amorphous SiO<sub>2</sub> with 4.1×10¹⁴ OH/cm², MoCl5 adsorbed on a full inhibitor layer of dichlorodimethylsilane (bound by SiMe2Cl2 + H* → SiC2H6Cl* + HCl; 2.8 per nm²), less one molecule per cell,, supercell area of 1.45 nm² | transition-state theory on rev-vdW-DF2//r²SCAN+rVV10 (remark: not checked against measurements; one patch of a glass that a learned potential made; the slab has a lower form; with estimated vibrations) | log10(k<sub>des</sub>/s⁻¹) for molecular desorption at 250 °C: 12.3